First-principles data

According to DFT-PBEsol, monoclinic YNbMo2 (P2/m, No. 10) has a formation energy of 0.3 eV per atom.

According to DFT-r2SCAN, TiTaAl4 (Amm2) has a formation energy of -0.4 eV per atom.

According to DFT-r2SCAN, Pb2SSe (R-3m) has a formation energy of -0.7 eV per atom.

At the PW91 level, TaCoGe2Si2 (R3m) shows a formation energy of -0.1 eV per atom.